At the DFT-r2SCAN level, the (001) surface plane of B31 rhodium germanide (9.7 Å film) shows a WF of 4.6 eV.
According to HSEsol, the (110) surface plane of CsCl-type AlY (12.6 Å film) has a WF of 3.5 eV.
At the DFT-PBEsol level, a (001)-oriented slab of Zn2Cu2Au2Pd (about 12 Å thick (on the ordered crystal's own axes), with In for the outermost Au) shows a WF of 4.3 eV.
At the DFT-HSE06 level, the (11-20) surface plane of ordered ScTe0.5Se0.5 in No. 187 (3.9 Å film) shows a WF of 3.7 eV.
According to DFT-HSE06, a (100)-oriented slab of Ni3Pt4W2 (about 8 Å thick (on the ordered crystal's own axes), with Pd for the outermost Ni) has a WF of 4.2 eV.
At the DFT-HSE06 level, a (101)-oriented slab of manganese(II) nitride (about 11 Å thick) (remark: not the ground state; doubtful) shows a WF of 3.5 eV.
At the DFT-PBEsol level, the (11-20) surface plane of MnYC2 in No. 194 (8.4 Å film) (remark: doubtful) shows a WF of 3.0 eV.
At the DFT-r2SCAN level, a (110)-oriented slab of ZnPdLa3 (about 10 Å thick (on the ordered crystal's own axes)) shows a WF of 2.8 eV.
At the DFT-HSE06 level, a (001)-oriented slab of Sn4Ir4In2Ca (about 14 Å thick (on the ordered crystal's own axes), with Ge for the outermost Sn) shows a WF of 5.0 eV.
According to DFT-r2SCAN, the (100) surface plane of ZnCu5Au4 in No. 12 (13.4 Å film) has a WF of 4.7 eV.
At the DFT-HSE06 level, the (10-11) surface plane of Ru2SrO6 in No. 162 (13.5 Å film) shows a WF of 5.1 eV.
According to DFT-HSE06, the (001) surface plane of MgCa4 in No. 87 (10.0 Å film) has a WF of 2.8 eV.
At the optB88-vdW level, the (001) surface plane of Ti2Hf2N3 in No. 12 (10.1 Å film) shows a WF of 3.1 eV.
According to DFT-r2SCAN, the (11-20) surface of Mg2Au4AgAl in R-3m (6.8 Å film) (remark: doubtful) has a WF of 4.3 eV.
At the MVS level, the (110) surface plane of Ir2FeMg in No. 225 (6.4 Å film) (remark: doubtful) shows a WF of 4.4 eV.
At the HSEsol level, a (001)-oriented slab of Nb11Ta (about 15 Å thick, with Cr for the outermost Nb) (remark: doubtful) shows a WF of 3.9 eV.
According to r²SCAN+rVV10, the (10-10) surface plane of Al3CrLa2 in No. 194 (4.9 Å film) has a WF of 2.9 eV.
According to AM05, the (100) surface plane of HfSbTe in No. 71 (9.6 Å film) has a WF of 4.1 eV.
According to DFT-PBEsol, the (110) surface plane of Ga2NiCa in No. 63 (3.7 Å film) has a WF of 3.3 eV.
According to DFT-HSE06, a (10-10)-oriented slab of SnFe3 (about 9 Å thick, with Ge for the outermost Sn) has a WF of 4.5 eV.
According to DFT-PBEsol, the (010) surface plane of BiOsSe in No. 14 (9.6 Å film) has a WF of 4.5 eV.
According to DFT-PBEsol, the (100) surface plane of AuPdSrSi2 in No. 119 (8.7 Å film) has a WF of 4.0 eV.
According to DFT-HSE06, the (110) surface plane of PdCoTiZr in No. 99 (4.2 Å film) has a WF of 3.7 eV.
At the DFT-r2SCAN level, the (110) surface plane of ordered MgZr0.5Ti0.5 in No. 99 (6.3 Å film) shows a WF of 3.4 eV.